DFT results

formula	space group	system	functional	remark	result
monoclinic Gd7YMo12O48	Cm	-	r2SCAN meta-GGA	-	heat of formation -2.69 eV atom⁻¹
orthorhombic La2Cu3Zn2	Cmcm	-	r2SCAN meta-GGA	-	spin polarization of the current (negative for minority spin) 0.00 %; smallest unscreened plasma frequency for any polarisation direction 3.04 eV; maximum plasma frequency over all directions 3.96 eV; bulk resistivity times mean free path, ρ0λ 16.6 10⁻¹⁶ Ω m²; ρλ along the best axis 12.9 10⁻¹⁶ Ω m²; resistivity–mean free path product along the least favorable axis 19.9 10⁻¹⁶ Ω m²
monoclinic NaGeSbO5	C2/c	-	G₀W₀@r2SCAN	-	bandgap calculated with G0W0 5.16 eV
hexagonal Ca2Zn6Ge3	P-62m	-	r2SCAN meta-GGA	-	shear modulus G 43 GPa; elastic modulus (E) 107 GPa
CaGdO2	R-3m	-	r2SCAN meta-GGA	-	calculated Eg 0.00 eV
Hf2O	P-31m	(0001) surface	r2SCAN+rVV10	-	γ_surf 1.98 J m-2
monoclinic Pd3Au13(11-5)	C2/m	-	r2SCAN meta-GGA	-	work function φ 5.21 eV
orthorhombic Pr2WN4	Fddd	-	r2SCAN meta-GGA	-	heat of formation -1.32 eV atom⁻¹
rhombohedral Sr14Sn3As12(11-23)	R3	-	r2SCAN meta-GGA	-	γ_surf 0.70 J m-2
Sc2Ti2O7	C2/m	-	HSE06 hybrid DFT	-	atomic volume 13.0 A^3/atom
tetragonal HfGeTe(001)	P4/nmm	-	r2SCAN meta-GGA	-	work function φ 4.67 eV
Ca2Bi2Se5	Pnma	-	r2SCAN+rVV10	-	compression modulus 39 GPa
orthorhombic CaCuGe3	Cmmm	-	r2SCAN meta-GGA	-	heat of formation -0.31 eV atom⁻¹
monoclinic MnIn17Al18P36	Pm	-	r2SCANh	the magnetic order is undecided	largest site-resolved magnetic moment 4.03 Bohr magnetons; magnetisation μ0M 0.03 T
tetragonal TiFePt2	P4/mmm	-	r2SCAN meta-GGA	-	largest site-resolved magnetic moment 2.86 Bohr magnetons; magnetisation μ0M 0.40 T; abs((N_↑ − N_↓)/(N_↑ + N_↓)) at EF 53 %; E(lowest non-FM order) − E(FM) 85 meV per magnetic atom
monoclinic AuSi7O16	C2	-	r2SCAN meta-GGA	the magnetic order is undecided	largest site-resolved magnetic moment 0.23 Bohr magnetons; magnetisation μ0M 0.03 T; E(lowest non-FM order) − E(FM) 0.0 meV per magnetic atom
orthorhombic Y3PtGe2(101)	Pnma	-	the study of adsorption in HSE06 (starting from r2SCAN's structures)	-	O adsorption energy (HSE06) -3.174 eV
LaHCl2	P63/mmc	-	r2SCAN+rVV10	-	net spin moment 0.00 μB per atom
cubic ScZr3N4	Pm-3m	-	r2SCAN meta-GGA	-	surface energy of the easiest face's energetically favored termination at the upper limit of the N chemical potential 1.45 J m-2; Φ (lowest-energy face, lowest-energy termination, N-rich limit) 2.23 eV
tetragonal CeZn2Al2(112)	I4/mmm	-	r2SCAN meta-GGA	on (112), next to Al and Ce	energy barrier for CO2 dissociation from the molecularly adsorbed state (r²SCAN) 0.54 eV
orthorhombic Sc3AuN(130)	Imma	-	r2SCAN meta-GGA	-	work function φ 3.04 eV
hexagonal Ba3MgNb2O9	P63/mmc	-	r2SCAN meta-GGA	-	donor level depth EC − ED (hydrogenic model) 54.7 meV; effective donor Bohr radius aD 6.3 Å; static dielectric constant for point-charge screening 21.7
Y4ZnN3	P63/mmc	-	r2SCAN meta-GGA	-	compression modulus 110 GPa
weberite-type La3TaO7	-	Ni_i	r2SCAN meta-GGA	-	Eb of one added Ni atom -2.80 eV; ΔV on adding one Ni atom 10.1 Å^3; change in total magnetic moment of the cell on adding one Ni atom 0.00 Bohr magnetons
orthorhombic Mg3RhSn(130)	Cmcm	-	r2SCAN meta-GGA	-	work function φ 3.87 eV
tetragonal Mn8Co	I4/mmm	-	r2SCAN meta-GGA	-	crystallographic density Dx 6.56 g/cm^3; decomposition energy (negative if stable) 8 meV atom⁻¹; cohesive energy (E_coh) 3.46 eV atom⁻¹; density of states at the Fermi energy 0.52 per eV per atom
orthorhombic Mg6Ir	Cmcm	-	r2SCAN meta-GGA	-	shear modulus G 29 GPa; elastic modulus (E) 74 GPa
tetragonal Hg4BeSe5	I-4	-	r2SCAN+rVV10	-	calculated Eg 0.12 eV
monoclinic Be2Sn2As3P	C2	-	HSE06 hybrid DFT	-	calculated Eg 1.34 eV
monoclinic Sr4ZrRu3O12	C2/m	-	HSE06 hybrid DFT	-	calculated Eg 1.40 eV
monoclinic Mn4FeC2	C2	-	r2SCAN meta-GGA	-	shear modulus G 82 GPa; elastic modulus (E) 203 GPa
TcCo2Ga4	R-3m	-	r2SCAN meta-GGA	-	atomic volume 13.7 A^3/atom